DFT results

r2SCAN + Boltzmann transport with a constant relaxation time gives hexagonal Bi2GaLa in P6/mmm (r2SCAN-optimized geometry) (remark: this method missed its lab check on Hall coefficients for a constant mean free path; without dispersion, so weakly bound layers or chains may lie too far apart; a component's sign depends on the scattering that is assumed; so anisotropic that a polycrystal's value can lie far from the mean) an ordinary low-field Hall coefficient RH for B ∥ a at 295 K (negative for electrons) of -6.05 ×10⁻¹⁰ m³/C, a RH (ordinary, B → 0, B ∥ c, T = 295 K, negative if electron-like) of 21.6 ×10⁻¹⁰ m³/C and an orientationally averaged weak-field ordinary Hall coefficient at 295 K of 3.17 ×10⁻¹⁰ m³/C.

LAK + Boltzmann transport with a constant relaxation time predicts that hexagonal Y5Ge3 in P63/mcm (r2SCAN-optimized geometry) (remark: the same calculation in r2SCAN missed its lab check on Hall coefficients for a constant mean free path) has an ordinary low-field Hall coefficient RH for B ∥ a at 295 K (negative for electrons) of -14.8 ×10⁻¹⁰ m³/C, a RH (ordinary, B → 0, B ∥ c, T = 295 K, negative if electron-like) of -17.4 ×10⁻¹⁰ m³/C and an orientationally averaged weak-field ordinary Hall coefficient at 295 K of -15.6 ×10⁻¹⁰ m³/C.

PBEsol + Boltzmann transport with a constant relaxation time gives hexagonal Ru7B3 in P63mc (r2SCAN-optimized geometry) (remark: the same calculation in r2SCAN missed its lab check on Hall coefficients for a constant mean free path) an ordinary low-field Hall coefficient RH for B ∥ a at 295 K (negative for electrons) of 4.73 ×10⁻¹⁰ m³/C, a RH (ordinary, B → 0, B ∥ c, T = 295 K, negative if electron-like) of 7.51 ×10⁻¹⁰ m³/C and an orientationally averaged weak-field ordinary Hall coefficient at 295 K of 5.66 ×10⁻¹⁰ m³/C.

r2SCAN+SOC + Boltzmann transport with a constant relaxation time gives antiperovskite InLa3C (r2SCAN-optimized geometry) (remark: the same calculation in r2SCAN missed its lab check on Hall coefficients for a constant mean free path) a weak-field ordinary Hall coefficient at 295 K of 17.4 ×10⁻¹⁰ m³/C.